Computed values

## Au2Ga2SbBi3 in Pm
PBEsol results
crystal density: 10.74 g/cm³
mean NN distance: 2.773 Å
a: 6.189 Å
length of lattice vector b: 3.958 Å
lattice constant c: 8.102 Å
conventional-cell β: 93.12 °

## Al2Ga2N3Sb in Pm
r²SCAN results
crystal density: 4.990 g/cm³
mean NN distance: 2.002 Å
a: 4.516 Å
length of lattice vector b: 3.195 Å
lattice constant c: 8.240 Å
conventional-cell β: 91.38 °

## Ga8Se7S in P3m1
PBE+D3(BJ) results
crystal density: 4.922 g/cm³
mean NN distance: 2.450 Å
a: 3.756 Å
lattice constant c: 31.56 Å
Ga-site bond length averaged over the 4 nearest neighbours: 2.457 Å

## Fe3InO6 in R3
PBE results
crystal density: 5.759 g/cm³
mean NN distance: 1.960 Å
a: 5.187 Å
lattice constant c: 14.05 Å
In-site bond length averaged over the 6 nearest neighbours: 2.204 Å

## Zn5CdTe6 in P3m1
LDA results
crystal density: 5.979 g/cm³
mean NN distance: 2.611 Å
a: 4.270 Å
lattice constant c: 21.19 Å
Te-site bond length averaged over the 4 nearest neighbours: 2.628 Å

## RbKO8I2 in R-3m
PBEsol results
crystal density: 3.331 g/cm³
mean NN distance: 1.958 Å
a: 6.609 Å
lattice constant c: 20.02 Å
Rb-site bond length averaged over the 6 nearest neighbours: 2.824 Å

## TaC in R3m
PBEsol results
crystal density: 11.68 g/cm³
mean NN distance: 2.068 Å
a: 3.407 Å
lattice constant c: 90.08 Å
Ta-site bond length averaged over the 4 nearest neighbours: 2.074 Å
expt.: TaC (cubic, Fm-3m): density = 14.4 g/cm³ (theoretical)

## LuYO3 in P3m1
PBE results
crystal density: 7.833 g/cm³
mean NN distance: 2.246 Å
a: 3.618 Å
lattice constant c: 5.834 Å
Y-site bond length averaged over the 7 nearest neighbours: 2.367 Å